Calculated properties

1. a single Mo adatom at a close-packed step of Ir(100): transition-state theory on RPBE with r2SCAN+rVV10's prefactor (remark: the same calculation in r2SCAN+rVV10 missed its lab check on barriers; the prefactor is assumed, and may be tenfold off) rate constant k(25 °C) per path for descent of the step by the exchange mechanism 3e-05 s⁻¹, rate constant k(100 °C) per path for descent of the step by the exchange mechanism 0.083 s⁻¹, rate constant k(250 °C) per path for descent of the step by the exchange mechanism 680 s⁻¹, rate constant k(400 °C) per path for descent of the step by the exchange mechanism 100000 s⁻¹
2. lone copper adatom at a close-packed step on Cu(100) whose edge has aluminum in every second site: transition-state theory on RPBE with r2SCAN+rVV10's prefactor (remark: the same calculation in r2SCAN+rVV10 missed its lab check on barriers; the added element's arrangement is assumed; the prefactor is assumed, and may be tenfold off) rate constant k(25 °C) per path for descent of the step by the exchange mechanism 2900 s⁻¹, rate constant k(100 °C) per path for descent of the step by the exchange mechanism 200000 s⁻¹, rate constant k(250 °C) per path for descent of the step by the exchange mechanism 2.4e+07 s⁻¹, rate constant k(400 °C) per path for descent of the step by the exchange mechanism 3.4e+08 s⁻¹
3. single Rh adatom at a B-type step on Rh(111) with Sb in every other edge site: transition-state theory on r2SCAN+rVV10 with PBEsol's prefactor (remark: this method missed its lab check on barriers; the adatom is metastable, as it's lower once it enters or rearranges the surface; the slab's magnetism may be an artefact; the added element's arrangement is assumed; the prefactor is assumed, and may be tenfold off) rate constant k(25 °C) per path for descent of the step by the exchange mechanism 65 s⁻¹, rate constant k(100 °C) per path for descent of the step by the exchange mechanism 8400 s⁻¹, rate constant k(250 °C) per path for descent of the step by the exchange mechanism 2.1e+06 s⁻¹, rate constant k(400 °C) per path for descent of the step by the exchange mechanism 4.6e+07 s⁻¹
4. lone molybdenum adatom at a close-packed step on Mo(110) whose edge has silicon in every second site: transition-state theory on r2SCAN+rVV10 (remark: this method missed its lab check on barriers; the adatom is metastable, as it's lower once it enters or rearranges the surface; the slab's magnetism may be an artefact; the added element's arrangement is assumed; the prefactor is assumed, and may be tenfold off) rate constant k(25 °C) per path for descent of the step by the exchange mechanism 1.2 s⁻¹, rate constant k(100 °C) per path for descent of the step by the exchange mechanism 350 s⁻¹, rate constant k(250 °C) per path for descent of the step by the exchange mechanism 220000 s⁻¹, rate constant k(400 °C) per path for descent of the step by the exchange mechanism 7.7e+06 s⁻¹
5. lone Ru adatom on stepped Ni(111) at the B step (triangular microfacet): transition-state theory on RPBE (remark: the same calculation in r2SCAN+rVV10 missed its lab check on barriers; the adatom is metastable, as it's lower once it enters or rearranges the surface; the prefactor is assumed, and may be tenfold off; only a scale, as the barrier is under 3 kT) rate constant k(25 °C) per path for descent of the step by the exchange mechanism 1.9e+12 s⁻¹, rate constant k(100 °C) per path for descent of the step by the exchange mechanism 1.9e+12 s⁻¹, rate constant k(250 °C) per path for descent of the step by the exchange mechanism 2e+12 s⁻¹, rate constant k(400 °C) per path for descent of the step by the exchange mechanism 2e+12 s⁻¹
6. single Al adatom at a B-type step on Al(111) with In in every other edge site: transition-state theory on r2SCAN+rVV10 (remark: this method missed its lab check on barriers; the adatom is metastable, as it's lower once it enters or rearranges the surface; the added element's arrangement is assumed; the prefactor is assumed, and may be tenfold off; only a scale, as the barrier is under 3 kT) rate constant k(400 °C) per path for descent of the step by the exchange mechanism 1.7e+11 s⁻¹
7. a single Ir adatom at an A step (with a square microfacet) of Co(0001): transition-state theory on r2SCAN+rVV10 with RPBE's prefactor (remark: this method missed its lab check on barriers; the prefactor is assumed, and may be tenfold off; only a scale, as the barrier is under 3 kT) rate constant k(250 °C) per path for descent of the step by the exchange mechanism 1.4e+11 s⁻¹, rate constant k(400 °C) per path for descent of the step by the exchange mechanism 2.5e+11 s⁻¹
8. single ruthenium adatom at a B step with a triangular microfacet on Ru(0001), with Cu in every third edge site: transition-state theory on PBEsol (remark: the same calculation in r2SCAN+rVV10 missed its lab check on barriers; functionals disagree on its spin; the added element's arrangement is assumed; the prefactor is assumed, and may be tenfold off) rate constant k(25 °C) per path for descent of the step by the exchange mechanism 1.5e+07 s⁻¹, rate constant k(100 °C) per path for descent of the step by the exchange mechanism 1.8e+08 s⁻¹, rate constant k(250 °C) per path for descent of the step by the exchange mechanism 3e+09 s⁻¹, rate constant k(400 °C) per path for descent of the step by the exchange mechanism 1.4e+10 s⁻¹